First-principles data

Compound; Space group; System; Functional; Remark; Result; measured
orthorhombic Cd2 O1 S1; Cmc21; (110) face, t_film = 10.5 Å; PBEsol; doubtful: the cells may differ in a second way, such as a distortion that only some of them made, so their differences needn't come from the stated change; ionization potential 5.7 eV; -
orthorhombic VSe (vanadium(II) selenide); Cmcm; tantalum substitutional on vanadium (Ta_V), 1/16 substitution; PBEsol; doubtful: the moment doesn't fit the electron count, so bands are partly filled on this k-mesh; "net spin moment of the cell 1.691 μB; largest spin moment on one atom 2.002 μB"; -
tetragonal ordered RbBaAs0.5Sb0.5; P4mm; -; r2SCAN; -; volume 48 Å³ per atom; -
tetragonal Ga5 Ir1 Ti1; P4/mmm; -; PET-OMat-S (machine-learned potential); -; "elastic constant C44 41.38 GPa; Poisson's ratio (Hill average) 0.337"; -
hexagonal B1 P2 Ti6; P-62m; neutral interstitial hydrogen atom (H_i), supercell of 27 atoms; r2SCAN; -; density of states within about 0.4 eV of the Fermi level 0.420 states/eV per atom; -
Sc4PtAu2Zn; R-3m; (11-20) surface, 11.7 Å film; r2SCAN+SOC; doubtful: it includes the strain energy of another functional's geometry; surface energy 1.3 J/m²; -
SrS2O6 (strontium dithionate); -; chlorine substitutional on sulfur (Cl_S) in a sheet, 25% Cl-doped; MS2; doubtful; electron affinity 5.0 eV; -
tetragonal Au2 Rh1 Y1; I-4m2; -; OFR2; doubtful: it includes the strain energy of another functional's geometry; energy of formation -0.6 eV per atom; -
orthorhombic Br4 Fe1 Li2; Cmmm; -; LAK; -; largest spin moment on one atom 3.599 μB; -
monoclinic Cd4 Hg3 S5 Se2; Cm; arsenic substitutional on sulfur (As_S) (site 4 of 5), 1/15 substitution; r2SCAN; -; substitution energy 1.6 eV; -
triclinic Mo3 Se4 Te4 V1; P1; neutral tellurium vacancy defect (Va_Te) (site 3 of 4), 24-site supercell, all Δμ = 0 relative to the elemental phases; LDA; doubtful: it includes the strain energy of another functional's geometry; defect formation energy 2.8 eV; -
orthorhombic Ta2 W1; Cmcm; (001) face, t_film = 9.2 Å; EAM (force field); -; surface energy 2.1 J/m²; -
tetragonal ordered Sr0.8Ca0.2O; I4/m; (110) face, t_film = 16.9 Å; HISS; -; electron affinity 0.8 eV; -
orthorhombic Au6 Mg1 Pd1; Fmmm; (110) face, t_film = 7.0 Å; HSE06; -; work function 5.0 eV; -
monoclinic Ge1 Hg1 Se1; P21/m; (010) face, t_film = 7.9 Å; HSE06; doubtful: it includes the strain energy of another functional's geometry; surface energy 0.1 J/m²; -
trigonal Fr1 Li3 S2; P-3m1; -; HSE06+BSE; -; "binding energy of the lowest direct exciton 0.939 eV; onset of strong absorption (10 per μm) 2.795 eV; reflectance at 589 nm 12.30 %; refractive index at 589 nm 2.080"; -
monoclinic Ag2 Al1; C2/m; (100) face, t_film = 4.9 Å; r2SCAN; -; "mean distance to the nearest neighbour 2.575 Å; distance between the film's outermost nuclei 3.473 Å; shortest distance between two atoms 2.564 Å"; -
orthorhombic Co1 Mo1 O6 Te1; P21212; isolated sheet, 2-layer slab; rVV10; not the ground state; ionization potential 6.4 eV; -
triclinic C1 Ge6 Si5 Sn2; P1; neutral germanium vacancy defect (Vac_Ge) (site 2 of 6), supercell of 28 atoms; vdW-DF2; -; calculated gap between filled and empty levels 0.000 eV; -
YPSe4; P-1; As substituting for Se (site 1 of 4), 1 in 16; HSE06+D3(BJ); -; "calculated widest gap near the Fermi level 1.346 eV; calculated gap between filled and empty levels 0.000 eV"; -
tetragonal Al5 Ru1; I4/mcm; neutral interstitial aluminum (Al_i), 24-atom cell, Ru-rich growth conditions; r2SCAN; -; defect formation energy 1.4 eV; -
tetragonal I1 La1 O4 Sb1 Y1; I4/mmm; -; PBEsol; -; "energy of mixing from LaY2O4I and LaSb2O4I in the P4/mmm structure -37.53 meV/atom; hole mass (harmonic mean over directions) 2.607 m_e"; -
Pd6Au5In; Immm; neutral Pd vacancy (next to 7 Au, 1 In and 4 Pd), 36-atom cell; r2SCAN+SOC; -; density of states within about 0.4 eV of the Fermi level 0.430 states/eV per atom; -
tetragonal Bi1 Pd6 Zn1; P4/mmm; -; HSE06; -; density of states within about 0.4 eV of the Fermi level 0.496 states/eV per atom; -
tetragonal Cd1 Ge1 Se4 Tl2; I-42m; neutral germanium-on-selenium antisite defect (Ge_Se), supercell of 32 atoms; HSE06; doubtful; calculated widest gap near the Fermi level 0.424 eV; undoped Cd1 Ge1 Se4 Tl2 (tetragonal, I-42m): band gap 1.71 eV
Zn2CdTe3; Cmc21; (100) surface, 19.7 Å film; PBEsol; -; surface energy 0.3 J/m²; -
Ta5Si3; Fmmm; Au substituting for Si (10-fold site), 1 in 12; HSE03; -; density of states within about 0.4 eV of the Fermi level 0.257 states/eV per atom; -
monoclinic Mo2 S3 Se3 Ti1; Cm; isolated sheet, 1-layer; r2SCAN+D3(BJ); -; cleavage energy 0.5 J/m²; -
monoclinic Br1 Cu1 I2; P21/m; (001) face, t_film = 10.3 Å; PBEsol+D3; doubtful: it includes the strain energy of another functional's geometry; surface energy 0.3 J/m²; -
cubic H6 K1 Mn1 Na1; F-43m; -; PBEsol; -; bulk modulus 18 GPa; -
orthorhombic ordered Mg0.75Cd0.25O; Cmmm; indium substitutional on cadmium (In_Cd), 1/4 substitution; HSE06; doubtful: the cell isn't fully relaxed; substitution energy 1.3 eV; -
tetragonal Ga2 Hf3 Ru4 Sc3; I4/mmm; -; rev-vdW-DF2; -; density of states within about 0.4 eV of the Fermi level 0.345 states/eV per atom; -